Simulation summary

[DFT (r2SCAN)] V2TcFe (space group No. 225), (211) face: work function = 4.07 eV
[DFT (r2SCAN)] Nd2Ru5B4 (space group No. 69): ΔHf = -0.50 eV per atom
[DFT (r2SCAN)] V2In2N (space group No. 166): net spin moment = 0.00 μB/atom
[r²SCAN+rVV10] CsLu2CuTeSe3 (space group P3m1): modulus of rigidity = 25 GPa, E = 64 GPa
[r²SCAN+rVV10] Ce4Ni3N7 (space group No. 71), (017) face, without spin polarization: surface energy per unit area = 1.73 J m⁻²
[r²SCAN+rVV10] Cu2MgSiTe4 (space group No. 121): net spin moment = 0.00 μB/atom
[r²SCAN+rVV10] anti-K2NiF4-type Ca4As2O, (103) face: surface energy per unit area = 1.07 J m⁻²
[r²SCAN+rVV10] BaCuInS3 (space group Pmn21): theoretical Eg (direct) = 0.75 eV
[r²SCAN+U] triclinic NiV2O6: Li intercalation capacity = 68 mAh/g
[r²SCAN+rVV10] Hg2AsCl (space group No. 51): theoretical density = 7.66 g/cm³, E_hull (compound itself excluded from the hull) = 30 meV per atom, atomisation energy per atom = 1.82 eV per atom
[HSEsol] SrCu16Be7SnSi7Te32 (space group No. 111): theoretical bandgap = 0.77 eV
[r²SCAN+rVV10] tetragonal LaBiOS2: net spin moment = 0.00 μB/atom
[r²SCAN+rVV10] BiAs2PO6 (space group No. 2): ΔHf = -1.45 eV per atom
[r²SCAN+rVV10] BaTa6Re4As4 (space group No. 123): theoretical bandgap = 0.00 eV
[DFT (r2SCAN)] Mg3Ni2 (space group No. 11), (20-1) face, without spin polarization: work function = 3.39 eV
[HSE06+D3] PtMo17S36 (space group No. 38): theoretical bandgap = 0.61 eV
[DFT (r2SCAN)] LaNiSi2 (space group No. 63), (101) face, without spin polarization: work function = 3.66 eV
[r²SCAN+rVV10] SbS2 (space group P-3m1): energy of exfoliation = 21.4 meV/Å², non-dispersion part of the exfoliation energy = 4.7 meV/Å²
[DFT (r2SCAN)] Cu4CdZnGe2O8 (space group No. 1) (remark: no self-trapped carrier was found): energy gain on self-trapping of an excess electron = 0.00 eV
[DFT (r2SCAN)] Cd4O(PO4)2 (space group No. 14): theoretical density = 5.44 g/cm³, E_hull (compound itself excluded from the hull) = 29 meV per atom, atomisation energy per atom = 4.35 eV per atom
[r²SCAN+rVV10] NaAlSi2N4 (space group No. 7), (010) face: semilocal ionization energy = 4.65 eV, depth of the conduction band minimum below the vacuum level in semilocal DFT = 0.75 eV
[r²SCAN+rVV10] Sc2W5O2 (space group I4/mmm): theoretical density = 13.94 g/cm³, E_hull (compound itself excluded from the hull) = 118 meV per atom, atomisation energy per atom = 7.57 eV per atom, electronic density of states at the Fermi level N(EF) = 0.28 per eV per atom
[DFT (r2SCAN)] CuTe (space group P3m1): net spin moment = 0.00 μB/atom
[DFT (r2SCAN)] YIn2(BO3)3 (space group No. 165): average volume per atom = 10.9 A^3/atom